Computed values

r2SCAN+D3(BJ) run on ScSe2 in P-1, No. 2, isolated sheet, 3 ML finished: harmonic mean of the directional hole effective masses = 1.157 m0
r2SCAN run on wurtzite HgSe (remark: doubtful: two programs disagree under PBEsol) finished: lattice parameter along the a axis = 4.378 angstrom, length of lattice vector c = 7.163 angstrom
r2SCAN run on Pd3Sn4 in C2/m, No. 12 finished: average volume per atom = 21.2 Å^3/atom
r2SCAN run on Mn in Cmcm, (010) surface, 13.7 Å film finished: average distance from each atom to its closest neighbor = 2.301 angstrom, height difference between the highest and lowest nuclei in the film = 12.94 angstrom, minimum nearest-neighbour distance = 2.221 angstrom
optB88-vdW run on AuBi, (001) film, about 12 Å thick, with Ag for the outermost Au finished: electronic DOS in a window of about ±0.2 eV centered on the Fermi energy = 0.442 states/eV per atom
HSEsol run on Sc4As3Te in P63/mmc, No. 194, Pb-for-As substitution (site 1 of 2), site fraction 1/18 finished: electronic DOS in a window of about ±0.4 eV centered on the Fermi energy = 0.212 states/eV per atom
MS-B86bl run on Sr2Ni4Ga3Sn in C222, No. 21 finished: electronic DOS in a window of about ±0.4 eV centered on the Fermi energy = 0.586 states/eV per atom
r2SCAN run on Y3LuZn4P4O4 in Pm finished: average volume per atom = 16.3 Å^3/atom